Task: estimate the PBEsol result for LaRu2AsP (I4mm).
Answer: lowest Γ-point phonon frequency excluding acoustic modes (imaginary reported as negative) 100.3 cm-1, ab-plane electron-phonon resistivity at room temperature 119.6 micro-ohm cm, phonon-limited resistivity along the c axis at room temperature 26.91 micro-ohm cm, electron-phonon mass enhancement parameter λ 1.176 and mean free path of electrons at room temperature 3.018 nm

Q: What does LDA give for Cd4ZnS5 (I-4m2, no. 119)?
A: The lowest Γ-point phonon frequency excluding acoustic modes (imaginary reported as negative) is 41.75 cm-1.

Q: What does PBEsol give for LaCo3Pd2 (Cmmm, no. 65) (under uniaxial strain of -1% in the [010] direction)?
A: The lowest Γ-point phonon frequency excluding acoustic modes (imaginary reported as negative) is 75.89 cm-1.

Q: What does PBEsol give for RaSrBr4 (R-3m) (+3% biaxial strain in the (0001) plane, other dimensions held)?
A: The lowest Γ-point phonon frequency excluding acoustic modes (imaginary reported as negative) is 39.39 cm-1, the average electronic part of the relative permittivity is 3.276, the n_∞ (orientational average) is 1.810 and the signed birefringence (n_ε − n_ω) is -0.002.

Task: estimate the PET-OMat-S+D3(BJ) (machine-learned potential) result for NaCaBi (F-43m, no. 216).
Answer: lowest Γ-point phonon frequency excluding acoustic modes (imaginary reported as negative) 142.2 cm-1

Task: estimate the PET-OMat-S (machine-learned potential) result for WAlO4 (Cmmm, no. 65) (under uniaxial strain of -4.5% in the [001] direction) (remark: doubtful: it relaxed to a cell whose proportions differ from the given one's by over 8%).
Answer: lowest Γ-point phonon frequency excluding acoustic modes (imaginary reported as negative) 197.1 cm-1

Task: estimate the r2SCAN result for ferroelectric LiTaO3 (R3c) (at 10 GPa).
Answer: lowest Γ-point phonon frequency excluding acoustic modes (imaginary reported as negative) 155.5 cm-1, average lattice thermal conductivity at room temperature 11.02 W/(m K), κ_ph(300 K) perpendicular to the c axis 9.826 W/(m K), c-axis component of the lattice thermal conductivity tensor at room temperature 13.40 W/(m K) and direction-averaged lattice contribution to the thermal conductivity at room temperature with every element isotopically pure 11.04 W/(m K)
Experiment gives LiTaO3 (R3c) at ambient pressure a thermal conductivity of 4.2 W/(m K) (single crystal) and a thermal conductivity of 4.4 W/(m K) (298 K). Experiment gives LiTaO3 (trigonal, R3c) at ambient pressure a thermal conductivity of 4.4 W/(m K).

Task: estimate the PBEsol result for BeZnCd4Se6 (Cm, no. 8) (lattice parameters set to BeZnCd4S6 values).
Answer: lowest Γ-point phonon frequency excluding acoustic modes (imaginary reported as negative) 15.85 cm-1, average electronic part of the relative permittivity 7.221 and n_∞ (orientational average) 2.687

Task: estimate the HSE06 result for LaRu2B2 (I4/mmm, no. 139).
Answer: lowest Γ-point phonon frequency excluding acoustic modes (imaginary reported as negative) 77.07 cm-1

Q: What does SevenNet-l3i5 (machine-learned potential) give for RbCsZnO2 (I4mm, no. 107)?
A: The lowest Γ-point phonon frequency excluding acoustic modes (imaginary reported as negative) is 50.33 cm-1.

Task: estimate the r2SCAN result for K2HgSnSe4 (I-42m, no. 121) ((001) in-plane biaxial strain of +1.5%).
Answer: lowest Γ-point phonon frequency excluding acoustic modes (imaginary reported as negative) 35.21 cm-1

Q: What does r2SCAN give for K2TlVSe4 (I-42m, no. 121) (at 1 GPa)?
A: The lowest Γ-point phonon frequency excluding acoustic modes (imaginary reported as negative) is 43.17 cm-1, the average electronic part of the relative permittivity is 6.138 and the n_∞ (orientational average) is 2.478.

Q: What does vdW-DF-cx give for ZnIn2 (I4/mcm, no. 140)?
A: The lowest Γ-point phonon frequency excluding acoustic modes (imaginary reported as negative) is 59.47 cm-1.

Q: What does WC give for CsNaHgSe2 (I-4m2, no. 119)?
A: The lowest Γ-point phonon frequency excluding acoustic modes (imaginary reported as negative) is 43.14 cm-1.

Q: What does PET-OMAD-S (machine-learned potential) give for Mg3ZrSc2Pd6 (Immm, no. 71)?
A: The lowest Γ-point phonon frequency excluding acoustic modes (imaginary reported as negative) is 58.60 cm-1.

Task: estimate the rVV10 result for orthorhombic CuGeO3 (Pmma, no. 51) ((001) in-plane biaxial strain of -0.5%) (remark: not the ground state).
Answer: lowest Γ-point phonon frequency excluding acoustic modes (imaginary reported as negative) 59.16 cm-1

Q: What does PBEsol give for LiLa2NbO6 (P21/c) (+1% biaxial strain in the (001) plane, other dimensions held)?
A: The lowest Γ-point phonon frequency excluding acoustic modes (imaginary reported as negative) is 62.30 cm-1, the average electronic part of the relative permittivity is 4.982 and the n_∞ (orientational average) is 2.232.

Q: What does PBEsol give for rocksalt CaO ([110] axis strained by +1.6%, remaining dimensions unchanged)?
A: The lowest Γ-point phonon frequency excluding acoustic modes (imaginary reported as negative) is 256.8 cm-1, the average electronic part of the relative permittivity is 3.846 and the n_∞ (orientational average) is 1.961.
Experimentally, unstrained CaO (NaCl type, Fm-3m) has an electronic permittivity of 3.28. Experimentally, unstrained CaO (cubic, Fm-3m) has a refractive index of 1.837 (293 K).

Q: What does rVV10 give for SnVS4 (P2/m)?
A: The lowest Γ-point phonon frequency excluding acoustic modes (imaginary reported as negative) is -122.8 cm-1.

Q: What does PBEsol give for SrCa2Te3 (P-3m1)?
A: The lowest Γ-point phonon frequency excluding acoustic modes (imaginary reported as negative) is 69.05 cm-1, the average electronic part of the relative permittivity is 6.725, the n_∞ (orientational average) is 2.593 and the signed birefringence (n_ε − n_ω) is 0.004.

Q: What does rVV10 give for Hf3Se2 (I4/mmm, no. 139) (lattice parameters set to Hf3Te2 values)?
A: The lowest Γ-point phonon frequency excluding acoustic modes (imaginary reported as negative) is 58.70 cm-1.

Task: estimate the PET-OMat-S (machine-learned potential) result for W2Nb (Cmmm) (on the lattice of W2Re).
Answer: lowest Γ-point phonon frequency excluding acoustic modes (imaginary reported as negative) 130.3 cm-1

Q: What does r2SCAN give for TaPt2 (Immm, no. 71)?
A: The lowest Γ-point phonon frequency excluding acoustic modes (imaginary reported as negative) is 107.5 cm-1.

Task: estimate the MEAM (force field) result for V3Ni2 (I4/mmm, no. 139) (under uniaxial strain of +2% in the [001] direction).
Answer: lowest Γ-point phonon frequency excluding acoustic modes (imaginary reported as negative) 83.62 cm-1

Q: What does r²SCAN+rVV10 give for AuTlBr4 (C2/m, no. 12) ((010) in-plane biaxial strain of -1.5%)?
A: The lowest Γ-point phonon frequency excluding acoustic modes (imaginary reported as negative) is 40.34 cm-1.

Task: estimate the r2SCAN result for Cu2InGaS4 (I-4) (+1.5% uniaxial strain along [110]).
Answer: lowest Γ-point phonon frequency excluding acoustic modes (imaginary reported as negative) 74.43 cm-1

Q: What does PBEsol give for β-Mg2V2O7 (under uniaxial strain of -0.8% in the [100] direction)?
A: The lowest Γ-point phonon frequency excluding acoustic modes (imaginary reported as negative) is 67.57 cm-1, the average electronic part of the relative permittivity is 4.043 and the n_∞ (orientational average) is 2.011.

Task: estimate the PBEsol result for B6P2AsSb3 (P3m1).
Answer: lowest Γ-point phonon frequency excluding acoustic modes (imaginary reported as negative) 62.98 cm-1

Q: What does PBEsol give for CaScNi2Al4 (Amm2, no. 38)?
A: The lowest Γ-point phonon frequency excluding acoustic modes (imaginary reported as negative) is 145.5 cm-1, the electron-phonon mass enhancement parameter λ is 0.310 and the mean free path of electrons at room temperature is 6.749 nm.

Q: What does MACE-MPA-0 (machine-learned potential) give for ScCdNi4 (F-43m, no. 216) (under uniaxial strain of +2% in the [001] direction)?
A: The lowest Γ-point phonon frequency excluding acoustic modes (imaginary reported as negative) is 111.8 cm-1.

Q: What does PET-OMat-S (machine-learned potential) give for Zr2Ir3Ga2 (R-3m, no. 166)?
A: The lowest Γ-point phonon frequency excluding acoustic modes (imaginary reported as negative) is 64.54 cm-1.

Task: estimate the PBEsol result for MoIr2Si2 (P-3m1, no. 164).
Answer: lowest Γ-point phonon frequency excluding acoustic modes (imaginary reported as negative) 89.01 cm-1, ab-plane electron-phonon resistivity at room temperature 26.41 micro-ohm cm, phonon-limited resistivity along the c axis at room temperature 34.52 micro-ohm cm, electron-phonon mass enhancement parameter λ 0.780 and mean free path of electrons at room temperature 3.312 nm